compound, symmetry, method, result
Mg2PtBi, P4/mmm, r²SCAN, "electrons per atom (filled shells, Pt 5d) 9.5; band centre from the Fermi level (filled shells, Pt 5d) -3.37 eV; electrons per atom (filled shells, Bi 6s) 1.9; band centre from the Fermi level (filled shells, Bi 6s) -11.07 eV; electrons per atom (filled shells, Bi 6p) 3.8; band centre from the Fermi level (filled shells, Bi 6p) -3.10 eV"
Pb2(BO3)F, P63/m, r²SCAN, "electrons per atom (filled shells, Pb 6s) 1.8; band centre from the valence band top (filled shells, Pb 6s) -5.13 eV; electrons per atom (filled shells, Pb 6p) 1.0; band centre from the valence band top (filled shells, Pb 6p) -2.79 eV; electrons per atom (filled shells, B 2p) 1.0; band centre from the valence band top (filled shells, B 2p) -4.22 eV"
LaCu(SO4)2, P-3m1, r²SCAN, energy above hull 87 meV/atom; cohesive energy 4.91 eV/atom; density 4.01 g/cm³
TlCaZnBr5, C2/c, r2SCAN+rVV10, mean Bader basin volume (Tl) 33.5 Å³; mean Bader basin volume (Ca) 13.8 Å³; mean Bader basin volume (Zn) 13.8 Å³; mean Bader basin volume (Br) 40.1 Å³
HfRhIrCu, Pmmm, r²SCAN, colour CIELAB (L*) 80; colour CIELAB (a*) 1; colour CIELAB (b*) -1; colour CIELAB (C*) 1
Zr3RhC, Cmcm, r²SCAN, reflectance (450 nm) 43 %; reflectance (550 nm) 54 %; reflectance (633 nm) 54 %; reflectance (650 nm) 54 %
Fe5Al, Cmmm, r²SCAN, magnetisation 2.05 T; spin polarisation at Fermi level -31 %
Zr2Nb, C2/m, r²SCAN, field gradient Vzz (Nb) -2.19 ×10²¹ V/m²; field gradient's asymmetry (Nb) 0.22; quadrupole coupling size (Nb) 17.0 MHz; highest NQR line (Nb) 2.82 MHz